Simulation summary

crystal & system & theory & remark & result \\
\hline
attack of the F⁻ ion on Si(SiH$_{3}$)$_{3}$–Cl (a cluster mimicking halogen-etched silicon) with Si–Cl bond cleavage under aqueous conditions & extra explicit waters: 6, etchant: 1 M, mechanism: associative & LC-ωPBE-D3(BJ)/SMD//B3LYP-D4 & this method missed its lab check; rough, as its top isn't a saddle & ΔG‡(25 °C, largest rise from reactants or any earlier minimum) 51.1 kJ mol⁻¹; base-10 logarithm of the per-bond Eyring rate in s⁻¹ at 25 °C and an etchant concentration of 1 mol L⁻¹ 3.8 \\
F⁻-assisted Si–O hydrolysis step in the aqueous etching of SiO$_{2}$ (modeled by the SiF$_{3}$-OSi(OH)$_{3}$ cluster) & extra explicit waters: 3, etchant: 1 M, mechanism: associative & LC-ωPBE-D3(BJ)/SMD//B3LYP-D4 & this method missed its lab check & Δ‡G at 25 °C (greatest increase from the reactants or any preceding local minimum, counting those off the path) 72.6 kJ mol⁻¹; base-10 logarithm of the per-bond Eyring rate in s⁻¹ at 25 °C and an etchant concentration of 1 mol L⁻¹ 0.1 \\
the aqueous cleavage of the Si-H bond of Si(GeH3)(OH)2-H (a cluster model of SiGe) by water & 3 further explicit waters, in pure water, an alternative to the lowest path found, associative path & ωB97M-V/C-PCM//B3LYP-D4 & this method missed its lab check & ΔG‡(25 °C, largest rise from reactants or any earlier minimum) 110.1 kJ mol⁻¹ \\
hydrolysis of the Ti–O bond in the TiO$_{2}$ cluster model Ti(OH)$_{3}$-OTi(OH)$_{3}$ by H2O in aqueous solution & pure-water hydrolysis, 3 explicit water molecules added & LC-ωPBE-D3(BJ)/SMD//B3LYP-D4 & this method missed its lab check; the metal has fewer neighbors than in many solids, so may react far more easily than its film; the metal may hold too few waters; ωB97M-V's barriers on metals are below measured ones; forms with a further bridge, which can be much lower, were left out & ΔG‡(25 °C, largest rise from reactants or any earlier minimum) 46.4 kJ mol⁻¹; log₁₀(k$_{TST}$/s⁻¹) per bond (pure H₂O, 25 °C) 4.7 \\